{"formula": "bare Mo(110) versus methylated amorphous SiO2 (a model of SiOCH), with 2.8 Si-CH3 and 1.4 OH per nm²", "case": "initial uptake of bis(ethylcyclopentadienyl)ruthenium after the inhibitor pyridine (100 Pa; a full layer wherever it stays), precursor at 10 Pa", "xc": "transition-state theory on optB88-vdW//r2SCAN+rVV10 (no better than guessing on published processes)", "remark": "r2SCAN+rVV10 missed its lab check on sticking probabilities; first steps on ideal surfaces, not a film's selectivity; one patch of a glass that a learned potential made; the limits are for a further step that takes 1 s or no time; the slab may have a lower form; this approach missed its lab check on selectivity; uptake on Mo(110) may be too high; uptake on SiOCH may be too high", "lower limit of log10 r_uptake(Mo(110)) − log10 r_uptake(SiOCH) at 150 °C": -1.8, "upper limit of the log10 uptake-rate ratio Mo(110)/SiOCH at 150 °C": 1.9}